Computed values

At the PBEsol+D3(BJ) level, the (11-20) AsIn4N3 surface (P3m1) (3.7 Å thin film) shows a computed smallest direct gap of 1.646 eV.
According to AM05, SnTi8 (I4/mmm) has a density of states within about 0.4 eV of the Fermi level of 1.338 states/eV per atom.
According to DFT (PBEsol), the (110) Ag2Au3 surface (I4/mmm) (8.1 Å thin film) has a work function of 4.83 eV.
According to DFT (r2SCAN), a (101) thin film of AgSr2 (roughly 10 Å in thickness, outermost Sr sites occupied by Ba) has a work function of 2.30 eV.
According to MACE-MPA-0 (machine-learned potential), As2BaCu2O2Sr3 (Pm) has a volume of 22.4 Å³/atom.
According to DFT (PBEsol), ScAu3O6 (P-1) has an energy of formation of -1.02 eV/atom.
According to DFT (r2SCAN), ordered Na0.125Li0.875 (Im-3m) has a volume of 23.2 Å³/atom.
At the AM05 level, the (10-10) CoRh5 surface (P-3m1) (9.2 Å thin film) (remark: doubtful: it includes the strain energy of another functional's geometry) shows a surface energy of 2.83 J/m2.
According to hybrid DFT (HSE06), the (110) AgIn4 surface (I4/m) (19.5 Å thin film) (remark: doubtful: it includes the strain energy of another functional's geometry) has a surface energy of 0.43 J/m2.
At the HSE06+D3(BJ) level, ordered GaTe0.625S0.375 (Pm) shows a computed band gap of 1.28 eV.
At the SOGGA11 level, a substitutional Sc impurity at the Cu site (ScCu) in Cu3Au-type Cu3Pt (site fraction 1/24) shows a density of states within about 0.4 eV of the Fermi level of 0.384 states/eV per atom.
At the PET-MAD-S 1.6 (machine-learned potential) level, Cu2Ga2MgSr (P-3m1) shows a shear modulus (Hill average) of 37.85 GPa, a Young's modulus (Hill average) of 94.64 GPa, an elastic constant C11 of 139.4 GPa, an elastic constant C12 of 44.77 GPa, an elastic constant C13 of 25.42 GPa and an elastic constant C33 of 107.3 GPa.
According to DFT (r2SCAN), the (100) SrTe3 surface (P-421m) (11.6 Å thin film) has a surface energy of 0.20 J/m2.
According to DFT (PBEsol), the (010) Cd3S2Se2Zn surface (Amm2) (10.5 Å thin film) has a mean distance to the nearest neighbour of 2.451 Å, a distance between the film's outermost nuclei of 10.28 Å and a shortest distance between two atoms of 2.384 Å.
At the r2SCAN+SOC level, the (10-10) IrPt2 surface (P-3m1) (7.2 Å thin film) shows a computed band gap of 0.00 eV.
At the DFT (LDA) level, the (001) CoV11 surface (Immm) (18.4 Å thin film) shows a work function of 5.14 eV.
According to r2SCAN+rVV10, Sn substituting for Fe in FeSO4F (C2/c) (1 in 4) (remark: not the ground state) has a net spin moment of the cell of 14 μB and a largest spin moment on one atom of 3.985 μB.
At the SevenNet-0 (machine-learned potential) level, a substitutional W impurity at the Mo site (WMo) in MoNb4Si3 (C2/c) (site fraction 1/4) shows a substitution energy of 0.39 eV.
According to mBEEF, Sb substituting for Se (next to 4 Ag and 2 Bi) in Ag3BiSe4 (C2/m) (1 in 16) has a density of states within about 0.4 eV of the Fermi level of 0.375 states/eV per atom.
At the MACE-MPA-0 (machine-learned potential) level, Ge3O4SiSr12 (Pm) shows a shear modulus (Hill average) of 32.74 GPa, a Young's modulus (Hill average) of 80.02 GPa, a highest zone-centre vibration of the computed cell of 316.9 cm⁻¹, an energy of mixing from Sr3SiO and Sr3GeO in the Pnma structure of -1.683 meV/atom, a Poisson's ratio (Hill average) of 0.222 and a longitudinal speed of sound in a polycrystal of 4.574 km/s.
According to HISS, a substitutional Te impurity at the Se site (TeSe) (site 2 of 3) in Cd3SSe3Zn (P3m1) (site fraction 1/12) has a computed widest gap near the Fermi level of 1.763 eV and a computed gap between filled and empty levels of 1.763 eV.
At the r2SCAN+rVV10 level, CoNi (P2/m) shows a computed band gap of 0.00 eV.
According to BLYP+D3, the (10-10) LaLi2NaP2 surface (P-3m1) (11.1 Å thin film) has a computed band gap of 0.72 eV.
At the r2SCAN+rVV10 level, a substitutional Ni impurity at the Cu site (NiCu) (site 4 of 4) in Al3Co2Cu4Pt (P3m1) (site fraction 1/12) shows a density of states within about 0.4 eV of the Fermi level of 0.490 states/eV per atom, a spin polarisation near the Fermi level of -27.19 %, a net spin moment of the cell of 10.47 μB and a largest spin moment on one atom of 1.838 μB.
According to DFT (r2SCAN), Ni5PPt6 (Immm) has an energy of formation of -0.14 eV/atom.
At the HISS level, a neutral Au-on-Zn antisite in NiAu2Zn (P4/mmm) (32-atom cell) shows a density of states within about 0.4 eV of the Fermi level of 0.228 states/eV per atom.
At the DFT (r2SCAN) level, the (101) Ir3MgV2 surface (P4/mmm) (8.2 Å thin film) shows a density of states within about 0.2 eV of the Fermi level of 0.763 states/eV per atom.
According to HSE12s, the (001) surface of Sr2ZnO3 (C2/c) (5.9 Å film) has an ionization energy of 5.43 eV.
According to DFT (r2SCAN), the (100) surface of Zn4STe3 (I-42m) (14.7 Å film) has an electron affinity of 3.57 eV.
At the DFT (r2SCAN) level, a (001) thin film of Al2CoHf (~13 Å thick, indexed on the ordered crystal's axes, outermost Al replaced by Sn) shows a density of states within about 0.2 eV of the Fermi level of 0.649 states/eV per atom.
At the r2SCAN+D3(BJ)-ATM level, As2B4PSb (Pmm2) shows a computed widest gap near the Fermi level of 0.694 eV and a computed gap between filled and empty levels of 0.694 eV.
At the DFT (r2SCAN) level, the (110) BC3Sc3 surface (P4/mmm) (9.3 Å thin film) shows a density of states within about 0.2 eV of the Fermi level of 0.157 states/eV per atom.